Formula, Space group, Functional, Result
TlCrSnBr6, P312, r2SCAN+U+rVV10, electron effective mass in the ab plane 3.6 m0; electron effective mass me* along the c direction 3.1 m0
Cs2ZnPo2, Ibam, r2SCAN+rVV10, electron effective mass me* along the c direction 0.16 m0; electron effective mass along b 0.22 m0; effective mass of electrons along the crystallographic a axis 0.22 m0
indium(III) phosphate (InPO₄), Pnma, r²SCAN, electron effective mass along b 0.41 m0; effective mass of electrons along the crystallographic a axis 0.42 m0; electron effective mass me* along the c direction 0.43 m0
AgMgF₃, R3̄c, r²SCAN, electron effective mass in the ab plane 0.48 m0; electron effective mass me* along the c direction 0.51 m0
CrAsTe, Pca2₁, r²SCAN, electron effective mass me* along the c direction 1.2 m0; electron effective mass along b 1.2 m0; effective mass of electrons along the crystallographic a axis 1.3 m0
C₁₀H₈Br₂N₂Zn, C2/c, r2SCAN+rVV10, effective mass mn* for electrons 6° away from [101] 11 m0; electron effective mass along b 15 m0; effective mass mn* for electrons 14° away from [101̄] 30 m0
C₇H₄Ag₂O₆S, C2/c, r2SCAN+rVV10, effective mass mn* for electrons 7° away from the a axis 2.6 m0; electron effective mass along b 3.2 m0; effective electron mass at 7° to the ab-plane normal 14 m0
AgZrO(AsO4), C2/c, r²SCAN, electron effective mass along b 0.40 m0; CB effective mass me* at 13° from the a* direction 0.50 m0; effective mass mn* for electrons 13° away from the c axis 0.63 m0
bismuth niobate (BiNbO₄), I4₁/a, r²SCAN, electron effective mass in the ab plane 0.84 m0; electron effective mass me* along the c direction 10 m0
C₇H₅NdO₇S, P1̄, r2SCAN+rVV10, effective mass mn* for electrons 3° away from the c axis 4.6 m0; effective mass mn* for electrons 25° away from [110] 21 m0
CsCdAuSe₂, Cmme, r2SCAN+rVV10, electron effective mass along b 0.23 m0; effective mass of electrons along the crystallographic a axis 0.39 m0; electron effective mass me* along the c direction 0.91 m0
BiRuF₆, R3̄, r²SCAN, electron effective mass in the ab plane 38 m0
SrPtH₂Cl₈, P1̄, r2SCAN+rVV10, effective mass mn* for electrons 2° away from [101̄] 0.87 m0; effective mass mn* for electrons 18° away from [111] 6.4 m0; effective mass mn* for electrons 16° away from [11̄0] 17 m0
C₉H₄MnN₂O₄, P2₁/c, r2SCAN+rVV10, electron effective mass along b 6.5 m0; CB effective mass me* at 14° from the a* direction 7.5 m0
LiMnF₄, P2₁/c, r2SCAN+U, effective mass mn* for electrons 10° away from the a axis 4.0 m0; effective electron mass at 10° to the ab-plane normal 11 m0; electron effective mass along b 15 m0
Na₅Ti₂Si₂O₉(PO₄), P1̄, r²SCAN, electron effective mass me* (5° off the b-axis) 28 m0